Simulation summary

With RPBE//rev-vdW-DF2, we obtain for the reaction SiH3CH3* → CH3* + SiH3* on Si-terminated CoSi2(111) precovered with 0.7 iPr-dad per nm² (1.49 nm² cell, iPr-dad: 1,4-diisopropyl-1,4-diazabutadiene) (remark: the clean surface's cell may differ in width) a change in transition-state energy from the clean surface, with both energies relative to the gas of 0.27 eV.
Calculations on the second transition state in the aqueous cleavage of the Si-C bond of Si(OH)F2-CH2SiH3 (a cluster model of SiC or SiCO) by two HF (3 further explicit waters, etchant at 1 mol/L, its parts already together, associative path; at this point: Si-F forms and H transfer) with ωB97M-V/SMD//B3LYP-D4 yield a bond order (Wiberg) of the Si–C linkage to the departing fragment of 0.71, an IAO partial charge of the central Si of 1.90 e, a leaving-carbon IAO charge of -1.13 e and a forming-bond Si–F Wiberg index of 0.25.
With r2SCAN+rVV10, we obtain for the band of the antisymmetric Si-C stretch of CH3 bonded to Si (mixed with the rock of CH3 bonded to Si; one mode per cell) at the reacting site after the step O-H* + SiMe3(NMe2) → O-SiMe3* + HNMe2 on SiO$_{2}$(101) (α-cristobalite, 4.9 single silanols/nm²) (cell area 1.6 nm²) (remark: the product may have lower forms; less sure, as it couples to atoms that were held) a contribution of the assigned motion to the band of 41 %.
With DFT-r2SCAN, we obtain for an O atom (bonded to 3 Ga; 2.90 Å from the defect) at an O vacancy holding one H (charge +1; as H on metal; the missing O was bonded to 1 In and 2 Ga; nearest metals Ga at 1.6 Å, Ga at 2.0 Å, In at 2.5 Å, Ga at 3.3 Å and Ga at 3.6 Å) in amorphous indium gallium oxide with an atomic In:Ga ratio of 1:5 (remark: not checked against measurements; a learned potential made the glass; without the cell's charged background, about 0.2 eV higher per unit of positive charge; with the core hole its sign may differ) an O 1s binding energy shift without final-state effects, relative to the O average in the defect-free film of 0.54 eV and a defect-induced initial-state shift in the O 1s binding energy of the same atom of 0.25 eV.
Calculations on an isolated Mg adatom at a close-packed step edge of Cu(100) with transition-state theory on RPBE with r2SCAN+rVV10's prefactor (remark: the same calculation in r2SCAN+rVV10 missed its lab check on barriers) yield a Γ$_{hop}$ per path for step descent at 25 °C of 180000 s⁻¹, a Γ$_{hop}$ per path for step descent at 100 °C of 5.8e+06 s⁻¹, a Γ$_{hop}$ per path for step descent at 250 °C of 3e+08 s⁻¹ and a Γ$_{hop}$ per path for step descent at 400 °C of 2.7e+09 s⁻¹.
With harmonic transition-state theory on optB88-vdW//rev-vdW-DF2, we obtain for AlH$_{3}$Cl* dissociating to AlH$_{2}$Cl* + H* on Al/Cu-terminated θ-CuAl$_{2}$(101) (remark: the same calculation in rev-vdW-DF2 missed its lab check on barriers) a 200 °C forward rate constant, log10(k/s⁻¹) of 10.0, a 300 °C forward rate constant, log10(k/s⁻¹) of 10.5, a 400 °C forward rate constant, log10(k/s⁻¹) of 10.9 and a base-10 logarithm of the per-site reverse rate constant in s⁻¹ at 300 °C and unit coverages of 7.4.
Calculations on Co replacing Zr in monoclinic zirconia (q = 0, S = 5/2, approximately C1 symmetry) with r2SCAN on HSE06 geometries yield a sum of Co atomic spin populations of 3.10 electrons, a sum of O atomic spin populations of 1.90 electrons and a sum of Zr atomic spin populations of 0.00 electrons.
Calculations on SiH$_{2}$IN(CH$_{3}$)$_{2}$ + HI → SiHI$_{2}$N(CH$_{3}$)$_{2}$ + H$_{2}$ (gas-phase protonolysis) with CCSD(T)//ωB97X-D3(BJ) yield a 298 K reaction enthalpy of -69.1 kJ/mol.
Calculations on the gas-phase protolysis Sn(NH2)Cl3 + NH3 → Sn(NH2)2Cl2 + HCl with ωB97X-D3(BJ) yield an activation entropy at 298 K and 1 bar relative to the separated reactants on the singlet surface of -155.9 J/(mol K) and a ΔZPVE from the separated reactants to the singlet TS of -3.4 kJ/mol.
Calculations on S diffusion along the coincidence interface of Ru(0001) with N-terminated TiN(111) (matched at 16:13 surface cells, rotated by 13.9°, TiN strained by 0.3% and 0.3%) with DFT-PBEsol (remark: the same calculation in r2SCAN missed its lab check; an idealized interface) yield a relative stability of substitutional S (energy above the lowest-energy S state there) of 0.00 eV and an energy of the S–vacancy complex on Ru sites above the most stable S configuration there of 0.93 eV.
With DFT-r2SCAN, we obtain for a Zn atom (bonded to 4 O; 3.59 Å from the defect) at two interstitial H from a split H2 (charge 0; as one H on metal and a hydroxyl; the metals nearest to either H are Zn at 1.9 Å, In at 1.9 Å, Ga at 2.4 Å, In at 2.5 Å and Zn at 3.2 Å) in amorphous InGaZnO4 of low density (4.75 g/cm³) (remark: not checked against measurements; a learned potential made the glass; with the core hole its sign may differ) a Zn 1s binding energy shift without final-state effects, relative to the Zn average in the defect-free film of -0.09 eV and a defect-induced initial-state shift in the Zn 1s binding energy of the same atom of -0.17 eV.
With r2SCAN+rVV10, we obtain for one H2O molecule in glassy GeO$_{2}$ (most favorable site in one cell, center to nearest glass atom 2.35 Å before insertion, shortest contact after insertion 1.74 Å for H–O, no thermal motion) (remark: a learned potential made the glass) a 7th highest harmonic vibrational wavenumber of the guest in the rigid glass of 380 cm^-1, a 8th highest harmonic vibrational wavenumber of the guest in the rigid glass of 280 cm^-1 and a 9th highest harmonic vibrational wavenumber of the guest in the rigid glass of 210 cm^-1.
Calculations on NaCl-type BaO with 4 Ca substituted for Ba per 16 formula units (one SQS realization, zero-stress geometry, s.g. P1, a ≤ b ≤ c in pseudocubic notation) with DFT-PBEsol (remark: not checked against measurements; includes local shifts around the defects) yield a mean Ba polar displacement along the a axis of 0.036 Å, a mean polar displacement Δ_Ba along b of 0.048 Å and an average polar displacement of Ba along c of 0.160 Å.
Calculations on Ti at the coherent interface of Cu(111) with two sheets of h-BN (one solute atom per 0.66 nm², matched at 1:1 surface cells, rotated by 0°, BN strained by 0.7% and 0.7%) with rev-vdW-DF2 (remark: the same calculation in r2SCAN missed its lab check; an idealized interface, with no sites tried inside the BN; includes a transfer of charge that parted faces wouldn't have) yield a ΔW$_{sep}$ per solute atom (Rice-Wang), solute on the BN fracture surface, negative for embrittlement of 4.26 eV.
With LAK with a full core hole on r2SCAN geometries, we obtain for a hydroxyl's O at interstitial H (charge +1) in amorphous gallium zinc oxide with an atomic Ga:Zn ratio of 1:1 (remark: such values missed their lab check; a learned potential made the glass; some sites include a lasting rearrangement of the glass) a defect-induced shift of the O K-edge XANES centroid for the same atom (mean of 32 sites) of 0.91 eV, an O K-edge XAS center-of-mass shift relative to the same atom with no defect (bottom of the range over 32 sites) of 0.52 eV, a shift in the center of gravity of the O K-edge absorption spectrum relative to the same atom in the defect-free structure, highest value among 32 sites of 1.48 eV, an O K-edge XAS centroid shift std. dev. (1σ, 32 sites) of 0.23 eV, an O K-edge NEXAFS centroid shift from the defect-free reference at the same atom, averaged over 6 sites with 2 Ga nearest neighbors of 1.07 eV and a mean O K-edge XAS centroid shift for the 12 sites bonded to 1 Ga and 1 Zn, relative to the same atom in the defect-free structure of 0.87 eV.
With a mean-field microkinetic model on rev-vdW-DF2 (worse than guessing on published processes), we obtain for RhSi deposition by thermal ALD on (011)-oriented, silicon-terminated RhSi (isostructural with MnP, b < a < c) exposed to Rh(CH$_{2}$CHCH$_{2}$)$_{3}$ and then SiH$_{3}$Cl in each cycle (doses: 10 Pa for 2 s then 100 Pa for 10 s, with 5 s purges) (remark: this model missed its lab check; growth from the precursor alone may be false; the precursor already loosens a ligand as it lands; the model has no sink for the precursor's carbon, so any that stays limits growth; some by-products' volatility is assumed; self-limited growth; the deposit may be partly another silicide or the metal) a net Rh gain per ALD cycle at a substrate temperature of 300 °C of 3.3 atoms/nm² and a net Si gain per ALD cycle at a substrate temperature of 300 °C of 4.4 atoms/nm².
Calculations on K diffusion via vacancies in tetragonal tungsten disilicide [I4/mmm, no. 139] (replacing silicon, with a silicon-site vacancy as its partner) with RPBE on r2SCAN geometries (remark: not checked against measurements; activation energies built on it missed their lab check) yield an E$_{m}$ in the (001) plane of 1.42 eV, an E$_{m}$ (3D), upper bound of 2.21 eV and an E$_{saddle}$,max (solute hops) − E$_{min}$ (solute–vacancy pair) of 0.34 eV.
With HISS, we obtain for interstitial-type O defect near the boundary of non-crystalline HfO$_{2}$ on non-crystalline In$_{2}$O$_{3}$ (1.7 Å into the amorphous HfO2 from interface 2, bonded to 2 In + 1 O at charge +2, bonded to 2 Hf + 1 In at charge -2) (remark: one site in one model; the defect moves or rebonds away from this site; not converged with the cell's size; its depth differs with its charge; the same calculation in HSE06 missed its lab check) an effective correlation energy U_eff at charge state 0 of 0.29 eV.
With harmonic transition-state theory on RPBE//rev-vdW-DF2, we obtain for cyclo[CH(SiI$_{3}$)CHCHCHCH]* dissociating to (Cp)* + SiI$_{3}$* on the silicon/titanium-terminated C54-TiSi$_{2}$(131) surface (axes a < b < c) (remark: it probably has a faster way to split) a 200 °C forward rate constant, log10(k/s⁻¹) of 12.6, a 300 °C forward rate constant, log10(k/s⁻¹) of 12.7, a 400 °C forward rate constant, log10(k/s⁻¹) of 12.8, a base-10 logarithm of the per-site reverse rate constant in s⁻¹ at 300 °C and unit coverages of -7.9 and a log10 of the reaction probability per incident gas molecule at 300 °C of -2.5.
With DFT-r2SCAN, we obtain for an In atom (bonded to 5 O at 2.10 to 2.16 Å) in In-Ga-Zn oxide (amorphous, 2:3:1 metal atomic ratio) (quenched structure 6, no defects) (remark: such values missed their lab check, which had only other elements; a learned potential made the glass) a QCC C_Q for In-115 of 117 MHz and an asymmetry η$_{Q}$ of the quadrupole coupling tensor of 0.58.
Calculations on I adsorbed on clean Al(100), coverage 3.1 nm⁻² (1.27 nm² surface cell) with r2SCAN+rVV10 (remark: a rebuilt layer, which a real surface needn't reach; this method missed its lab check on level shifts) yield a WF of 4.88 eV and a change in work function from the unmodified surface of 0.46 eV.
With RPBE on r2SCAN geometries, we obtain for Sn replacing Al in trigonal Ni$_{2}$Al$_{3}$ [P$\bar{3}$m1, no. 164] (most favorable crystallographically distinct site, rich conditions limited only by the pure elements or spontaneous vacancies, no other intermetallics or compounds included) (remark: not checked against measurements) a Sn impurity formation energy in the Ni-rich limit, referenced to bulk Sn of -0.27 eV and a Sn impurity formation energy in the Al-rich limit, referenced to bulk Sn of 0.72 eV.
With DFT-r2SCAN, we obtain for a self-supporting film (orientation (0001), thickness 1.3 nm) of hexagonal tantalum nitride [P$\bar{6}$m2, no. 187] (9-atomic-layer slab, Ta termination on both surfaces, ordered H overlayer adsorbed on the upper one at a coverage of 6.7 atoms/nm², 300 K, current ∥ [1$\bar{1}$00]) (remark: not checked against measurements; a slightly lower magnetic state may exist) a ballistic conductance per unit width G/W of 4.86 G₀/nm, a specific ballistic conductance G$_{b}$/A of 0.290 ×10¹⁵ S/m², a ballistic conductance per unit area normalised by its bulk value of 8.11 and a CRTA conductivity divided by the bulk value at identical τ of 6.62.
With r2SCAN on HSE06 geometries, we obtain for Bi on Ge's site next to a vacancy of Ge in diamond-cubic Ge [Fd-3m] (at the measured lattice, charge -2, spin 1/2, about Cs symmetry, nucleus: Ge with 3 Ge at 2.47 to 2.52 Å, with the most spin, mean of 2 alike) (remark: probably depends on the cell's size; sensitive to the k-mesh; the isotropic part lacks core polarization) an isotropic ⁷³Ge hyperfine constant of -120 MHz and a b(⁷³Ge) (hyperfine tensor with A∥ = a + 2b) of -6.56 MHz.